CH₂OH(ads) on CO-precovered Ir(211) with a CO areal density of 9.1 × 10^14 cm⁻², 1.09 nm² cell; RPBE//rev-vdW-DF2 (remark: the same calculation in rev-vdW-DF2 missed its lab check on clean surfaces; the layer rearranges into a higher form than its reference, and a lower one may exist; an adsorbed state may be short-lived); change in adsorption energy from the clean surface (positive if weaker) 1.68 eV
theta-Al2O3 in C2/m, Ga on Al's site next to N on O's site, in its lowest form at each charge; r2SCAN meta-GGA (remark: not checked against measurements); transition level above valence band (+1/0) 0.28 eV; pressure coefficient of the transition level's height above the valence band (+1/0) -8 meV/GPa; pressure coefficient of the transition level's depth below the conduction band (+1/0) 53 meV/GPa
Si(100)-(2×1), with one Br on each dimer atom, C atom (in CH3AlCl; bonded to 3 H and Al) of reacted AlMe2Cl (split into CH3AlBrCl (with Br from the slab, with no bond to the surface) and CH3 (on Si)), coverage 0.85 per nm²; HSE06 ΔSCF on r2SCAN+rVV10 geometries (remark: its lab check passed, but had no case like this; other products may be lower); core-level C 1s binding energy (from the vacuum level of the adsorbate-free surface, calibrated to one measured line) 288.43 eV
near-interfacial O_i defect in a heterostructure of a-Al₂O₃ on bixbyite In₂O₃(001), 0.0 Å into the amorphous Al2O3 from interface 2, bonded to 1 Al + 1 In + 1 O at charge +2, bonded to 4 In at charge -2; HSE06 hybrid DFT (remark: one site in one model; not converged with the cell's size; this method missed its lab check); effective correlation energy U (charge +1) -0.58 eV
densified a-SiO₂, reaction Si-O + H2 → Si-H + H-O of one molecule with one Si-O bond, at one 1.61 Å bond picked as typical, with the attacked Si bonded to 4 O, and the leaving O to 2 Si at an angle of 142° to the bond; transition-state theory on r2SCAN+rVV10 (remark: not checked against measurements; the glass is a bond-switching model; no tunnelling or back reaction); log10 of the prefactor in s⁻¹ (including the zero-point term, 25 °C) 10.4; log10 of the rate constant in s⁻¹ (once the molecule is beside the bond, 400 °C) -10.1; log10 of the rate per bond in s⁻¹ (in equilibrium with the gas at 1 bar, 400 °C) -15.1; log10 of the prefactor in s⁻¹ (including the zero-point term, 400 °C) 10.5; log10 of the rate constant in s⁻¹ (once the molecule is beside the bond, 900 °C) -1.4; log10 of the rate per bond in s⁻¹ (in equilibrium with the gas at 1 bar, 900 °C) -5.9
β2(2×4) reconstruction of otherwise bare GaAs(001), reaction AsH3(g) + CH3* → AsH2* + CH4(g) (exchange with a surface group; the molecule's H atom bonds to the surface group's C atom, and the rest of the molecule stays on the surface) at a surface Ga atom at the trench's edge, a neighbouring As bears H, 2.55 nm² cell; HSE06-D3(BJ)//r2SCAN+rVV10 (remark: not checked against measurements); reaction energy (from the separated reactants to the separated products) -0.51 eV; reaction energy (from the separated reactants to the separated products, at the best site found) -1.07 eV; reaction energy (from the separated reactants to the adsorbed products, before desorption) -0.79 eV
the reaction MoOCl4* → MoCl4* + O* on Si-terminated tetragonal MoSi2(112) precovered with 6.5 Cl per nm², 1.24 nm² cell; RPBE//rev-vdW-DF2 (remark: the surface itself rearranges; the layer rearranges into a higher form than its reference, and a lower one may exist; may include a further rebuilding of the surface; the barrier may be far too high, as the top wasn't joined to the reactant; any barrier to entering the layer is left out; no saddle, as the path falls straight to the products); energy of the proposed path's top relative to the gas-phase reactant 2.23 eV
a single Zn adatom on Cu(111); r2SCAN+rVV10 (remark: this method missed its lab check on barriers); hopping diffusion barrier in the easiest direction 0.055 eV
NH₃-assisted aqueous reaction Si(OSiH₃)₂(NH₂)-NHSiH₃ + H2O (Si–N cleavage, Si oxynitride cluster model), 3 further explicit waters, etchant at 1 mol/L, associative path; LC-ωPBE-D3(BJ)/SMD//B3LYP-D4 (remark: this method missed its lab check; probably overstates the barrier, as another protonated group would leave first; ωB97M-V's Si-N barriers are far below those from measured etch rates); Gibbs energy barrier at 25 °C (largest rise from the reactants or any minimum reached first) 44.0 kJ/mol; log10 of the Eyring rate per bond in s⁻¹ (25 °C, 1 mol/L of etchant) 5.1
BN in #216, B-on-N antisite defect (B_N), charge 0, spin 1, about Cs symmetry, nucleus: B with 4 N at 1.56 to 1.57 Å, 3.97 Å from the atom with the most spin, mean of 4 alike; DD-PBE0 on HSE06 geometries (remark: the ground state is unsure); isotropic ¹¹B hyperfine coupling a 4.71 MHz; axial ¹¹B hyperfine coupling b (A∥ = a + 2b) 1.09 MHz; quadrupole coupling eQVzz/h of ¹¹B 0.14 MHz; net spin on the atom (in its Voronoi cell) 0.014 electrons
bare monoclinic HfO₂(001) substrate, ordered monolayer of the thiol C6H5F9S (R-SH → RS* + H*, R = 1H,1H,2H,2H-perfluorohexyl, H* on a surface anion), 3.79 molecules per nm², 1 per cell; optB88-vdW on rev-vdW-DF2 geometries (remark: not checked against measurements; the surface may rebuild to a lower form); reaction energy per molecule (from the uncoated surface and the gas, negative if favourable) -2.24 eV
reaction Al(CH3)2Cl* → Al(CH3)Cl* + CH3* on Al-terminated γ-TiAl(110) precovered with 8.8 Cl per nm², 1.37 nm² cell; r2SCAN+rVV10//rev-vdW-DF2 (remark: the same calculation in rev-vdW-DF2 missed its lab check on clean surfaces' barriers; the surface itself rearranges; the layer rearranges into a lower form than its reference; an adsorbed state may be short-lived; the layer has a lower arrangement that the search missed; the barrier may be far too high, as the path may not begin at the reactant's lowest pose; the saddle has no imaginary mode on a rigid slab; counts from the reactant's rearranged layer; the top may be too high, as its layer is in a higher form than the reactant's; the search may have missed a lower arrangement of the layer; may include a further rebuilding of the surface; the layer is metastable; the saddle is mainly another motion than the bond's breaking; the slab's lower magnetic state isn't used); activation barrier from the adsorbed reactant 1.54 eV
gas-phase abstraction Ti(N(CH3)2)3Cp + OH → Ti(CH3NCH2)(N(CH3)2)2Cp + H2O; PBE0-D3(BJ)//ωB97X-D3(BJ) (remark: the same calculation in ωB97M-V missed its lab check on transition metals' reaction enthalpies); reaction enthalpy at 298 K -144.1 kJ/mol
single Bi atom adsorbed on monolayer WS₂; r2SCAN+rVV10; distance to the nearest S atom (at the easiest hop's saddle) 3.56 Å; height above the clean surface's outermost atom (at the easiest hop's saddle) 3.23 Å; Bader charge (at the easiest hop's saddle) 0.09 e; magnitude of its Hirshfeld spin moment (at the easiest hop's saddle) 2.72 μB
amorphous Zr₂Al₂O₇ network, one triplet O2 molecule, at one cell's bottleneck, centred 1.18 Å from the nearest atom of the undisturbed glass, closest contact O to Al 1.89 Å, at the transition state; r2SCAN+rVV10 (remark: a learned potential made the glass; bonds of the glass change; the search can miss sites where the gas takes an electron or reacts; for the intact gas, which may also react with the glass; the gas is partly an ion, which semilocal DFT favours; some of the gas's spin passes to the glass; a lower path may be missing); Bader charge of the molecule -0.50 e; share of the free molecule's spin that stays on it 0.73; bond length in the molecule 1.284 Å; largest displacement of an atom of the glass 1.27 Å; strain energy of the glass 3.81 eV; strain energy that stays once the gas is removed 1.55 eV
AlN, complex formed by a Ca substitutional on Al and a Li substitutional on Al (Ca_Al–Li_Al), charge 0, spin 1/2, about C1 symmetry, nucleus: Li with 4 N at 1.87 to 2.04 Å, part of the defect, 2.04 Å from the atom with the most spin; DD-PBE0 on HSE06 geometries; isotropic ⁷Li hyperfine coupling a -4.71 MHz; axial ⁷Li hyperfine coupling b (A∥ = a + 2b) -2.40 MHz; net spin on the atom (in its Voronoi cell) 0.046 electrons
amorphous GaZnO_x (Ga/Zn = 1/1), Zn atom (bonded to 4 O; 3.11 Å from the defect) at an O vacancy with one H 3.9 Å away (charge -1; as H on metal; the missing O was bonded to 3 Ga; the metals nearest to the vacant site are Ga at 1.3 Å, Ga at 1.5 Å, Zn at 1.8 Å, Zn at 3.2 Å and Zn at 3.3 Å); r2SCAN meta-GGA (remark: such values missed their lab check; a learned potential made the glass; metals trap two of the electrons); quadrupole coupling C_Q of ⁶⁷Zn 20.4 MHz; field-gradient asymmetry η 0.38
H loss from SiH₃CH₃* to give SiH₂CH₃* and H* on the Si-terminated (101̄2) facet of TaSi₂ already carrying 6.5 I adatoms per nm², 1.53 nm² cell; r2SCAN+rVV10//rev-vdW-DF2 (remark: the same calculation in rev-vdW-DF2 missed its lab check on clean surfaces' barriers; an adsorbed state may be short-lived; the surface itself rearranges; the barrier may be far too high, as the path may not begin at the reactant's lowest pose; the layer rearranges into a higher form than its reference, and a lower one may exist; the search may have missed a lower arrangement of the layer; the barrier may be far too high, as the top wasn't joined to the reactant; getting through the layer probably has a higher barrier; no saddle, as the path falls straight to the products); energy of the proposed path's top above the separately adsorbed products 0.70 eV
amorphous 5:1:3 indium-gallium-zinc oxide, In atom (with a share of the trapped electrons; neighbours O at 2.14, 2.17, 2.23 and 2.30 Å; nearest metal In at 2.92 Å; 1.81 Å from the defect) at an O vacancy holding one H (charge -1; as H on metal; the missing O was bonded to 4 In; nearest metals In at 1.8 Å, In at 1.9 Å, In at 2.1 Å, In at 2.8 Å and Ga at 3.7 Å); r2SCAN meta-GGA (remark: such values missed their lab check, which had only other elements; a learned potential made the glass; it may ionize in a larger cell; metals trap two of the electrons, and in HSE06 such forms are almost never as stable as charge +1); quadrupole coupling C_Q of ¹¹⁵In 211 MHz; field-gradient asymmetry η 0.46
monoclinic ZrO₂ in #14, complex formed by a N substitutional on O and an Y substitutional on Zr (N_O–Y_Zr), charge -1, spin 1/2, on the O site with 4 Zr at a mean 2.21 Å, about C1 symmetry, nucleus: Y with 6 O at 2.15 to 2.34 Å and 1 N at 2.46 Å, part of the defect, 2.46 Å from the atom with the most spin; r2SCAN on HSE06 geometries (remark: this charge is never the stable one); net spin on the atom (in its Voronoi cell) 0.030 electrons
BAs:Be (F-43m, N_Be = 5.7×10²⁰ cm⁻³, 1.56% of B sites), periodic array of neutral dopants, at the undoped r2SCAN lattice; r2SCAN meta-GGA (remark: not checked against measurements); mean linear lattice strain if the cell were freed 0.103 %; linear lattice strain per dopant density 1.80 Å³; calculated change in the band gap from the dopants' lattice strain alone 0.003 eV
amorphous InZnO_x (In/Zn = 1/1), O atom (bonded to 2 In and 2 Zn; 2.65 Å from the defect) at an O vacancy with one H 2.2 Å away (charge -1; as H on metal; the missing O was bonded to 2 In and 1 Zn; the metals nearest to the vacant site are In at 1.6 Å, In at 1.8 Å, Zn at 2.3 Å, In at 3.2 Å and In at 3.3 Å); LAK on r2SCAN geometries (remark: such values missed their lab check; a learned potential made the glass; the structure isn't a minimum in HSE06; it may ionize in a larger cell; metals trap two of the electrons, and in HSE06 such forms are almost never as stable as charge +1); quadrupole coupling C_Q of ¹⁷O -1.05 MHz
argutite (GeO₂), Y substitutional on Ge (Y_Ge), charge +1, spin 1, about C2v symmetry, nucleus: Ge with 6 O at 1.83 to 1.98 Å, 1.98 Å from the atom with the most spin, mean of 2 alike; DD-PBE0 on HSE06 geometries (remark: the isotropic part lacks core polarization); isotropic ⁷³Ge hyperfine coupling a 3.51 MHz; axial ⁷³Ge hyperfine coupling b (A∥ = a + 2b) 0.09 MHz
Pb2ZrTiO6 in R3m, Mn on Zr's site, with the pure elements as reservoirs; rev-vdW-DF2 with HSE06 band edges (remark: not checked against measurements); formation energy with Fermi level in mid gap 4.98 eV; most stable charge with Fermi level in mid gap 0.00 e
abstraction reaction RhH(PF₃)₄ + OH → Rh(PF₃)₄ + H₂O in the gas phase; ωB97M-V//ωB97X-D3(BJ) (remark: this method missed its lab check on transition metals' reaction enthalpies); reaction enthalpy at 298 K -171.1 kJ/mol; Gibbs energy of reaction at 100 °C and 1 bar -180.0 kJ/mol; Gibbs energy of reaction at 200 °C and 1 bar -182.2 kJ/mol; Gibbs energy of reaction at 300 °C and 1 bar -184.2 kJ/mol; Gibbs energy of reaction at 400 °C and 1 bar -186.1 kJ/mol
the gas-phase ligand exchange Ni(EtCp)2 + AlCl3 → Ni(EtCp)Cl + Al(EtCp)Cl2; ωB97X-D3(BJ); reaction entropy at 298 K and 1 bar 25.8 J/(mol K); zero-point contribution to the reaction enthalpy 2.2 kJ/mol
amorphous Na₂Si₂O₅ network, reaction Si-O + HF → Si-F + H-O of one molecule with one Si-O bond, at one 1.64 Å bond picked as typical, with the attacked Si bonded to 4 O, and the leaving O to 2 Si at an angle of 130° to the bond; r2SCAN+rVV10 (remark: this method missed its lab check on reaction energies; a learned potential made the glass; other bonds change too; the search is unsure in glasses with a metal); reaction energy (from the free gas and the empty glass, negative if favourable) 0.10 eV
Al₇BN₈ in #8, Se substitutional on N (Se_N), an ordered alloy, on the 2a site with 1 B + 3 Al neighbours at a mean 1.83 Å; r2SCAN meta-GGA (remark: this charge state isn't settled); distance from the Se atom to its nearest neighbour, B (charge +1) 2.08 Å; displacement of the Se atom from the lattice site (charge +1) 0.07 Å; distance from the Se atom to its nearest neighbour, B (charge -1) 2.07 Å; displacement of the Se atom from the lattice site (charge -1) 0.03 Å
interstitial H near the interface of SiO2 on relaxed Si0.25Ge0.75(001), 8.6 Å into the Si0.25Ge0.75 from interface 1, bonded to 1 Ge + 1 Si at charge +1, bonded to 1 Si at charge -1; HSE06 hybrid DFT (remark: one site in one model; a metastable level; this method missed its lab check); transition level above valence band of amorphous SiO2 (0/-1) 4.41 eV; transition level below conduction band of amorphous SiO2 (0/-1) 3.06 eV
amorphous 1:3:6 indium-gallium-zinc oxide, Zn atom (with a share of the trapped electrons; neighbours O at 1.96, 2.02 and 2.03 Å; nearest metal Zn at 2.51 Å; 2.81 Å from the defect) at interstitial H (charge -1; as a hydroxyl; nearest metals Zn at 2.3 Å, Zn at 2.3 Å, Zn at 2.6 Å, Zn at 2.7 Å and In at 2.8 Å); LAK ΔSCF on r2SCAN geometries (remark: not checked against measurements; a learned potential made the glass; metals trap two of the electrons, and in HSE06 such forms are almost never as stable as charge +1; without the cell's charged background, about 0.2 eV higher per unit of positive charge); core-level Zn 2p binding-energy shift (relative to its element's mean in the defect-free film) 0.01 eV
bare wurtzite ZnO(10-10), surface Zn atom (bonded to 2 O, and to 2 F of the adsorbate; level with the adsorbate-free surface's top heavy atom) beside the adsorbed product of the step WF5* → WF4* + F* (earlier: WF6 dissociates at its bond to F), coverage 0.75 per nm²; HSE06 ΔSCF on r2SCAN+rVV10 geometries (remark: its lab check passed, but had no case like this; the product may have lower forms); core-level Zn 2p3/2 binding-energy shift (relative to the substrate's own line) 0.94 eV
reaction Ru(cymene)(tmm)* → Ru(cyclo[C(CH(CH3)2)CHCHC(CH2)CHCH])(tmm)* + H* on Ru(0001) precovered with 3.8 NH per nm², 1.59 nm² cell, cymene: p-cymene, tmm: trimethylenemethane; rev-vdW-DF2; C-H distance in the transition state (breaking bond) 1.42 Å; magnitude of the transition state's imaginary frequency (rigid slab) 840 cm-1; net Bader charge on the adsorbate in the transition state -0.26 e; zero-point correction to the forward barrier -0.12 eV